Calculated properties

Crystal; Case; Theory; Remark; Result
Ru(0001) surface with a 1/4 ML p(2×2) oxygen adlayer in hcp hollow sites; "C atom (bonded to 3 H and N; 1.5 Å above the adsorbate-free surface's top heavy atom) of intact adsorbed Sn(NMe2)4, coverage = 0.99/nm2"; r2SCAN ΔSCF on r2SCAN+rVV10 geometries; "not checked against measurements; at best metastable, as a reacted form is lower; a bond of the surface opens"; "C 1s core-level shift (CLS) from C bonded to 3 H and one N in the isolated Sn(NMe2)4 molecule, aligned to the vacuum level by adding the adsorbate-free slab's work function -1.08 eV; C 1s core-level shift excluding final-state screening (vs. C coordinated to 3 H and one N in Sn(NMe2)4 gas, adsorbate-free substrate work function added) 1.46 eV; final-state (screening) part of the C 1s shift (relative to C bonded to 3 H and N in gaseous Sn(NMe2)4, after adding the adsorbate-free surface's work function) -2.54 eV"
alpha-quartz SiO2; substitutional Al on the Si site neighboring substitutional C on the Si site, charge -1, atom: C with 4 O at 1.32 to 1.43 Å, part of the defect; r2SCAN ΔSCF; such values missed their lab check; "ΔEB(C 1s) relative to C_Si (q = 0) -1.45 eV; C 1s BE shift due to initial-state effects, relative to the C-on-Si defect at q = 0 -1.46 eV; core-hole screening contribution to the C 1s binding-energy shift with respect to substitutional C_Si with charge 0 0.01 eV"
clean Si(100)-p(2×2) with buckled dimers; "C atom (bonded to O and Mo; C-O 1.14 Å, C-Mo 2.11 Å; one of 2 alike) of intact adsorbed Mo(CO)6, coverage = 0.85/nm2"; PBEsol ΔSCF on r2SCAN+rVV10 geometries; "not checked against measurements; at best metastable, as a reacted form is lower; less sure, as electrons probably drifted into a level that the hole pulls down"; core-level C 1s binding-energy shift (relative to C bonded to O and Mo in gaseous hexacarbonylmolybdenum) -1.09 eV
clean m-HfO2(-111); "C atom (bonded to 3 H and N; C-N 1.48 Å) of intact adsorbed SiMe3(NMe2), coverage = 0.76/nm2"; PBEsol ΔSCF on r2SCAN+rVV10 geometries; not checked against measurements; C 1s BE shift referenced to C attached to 3 H and one N in TMSDMA vapor -0.19 eV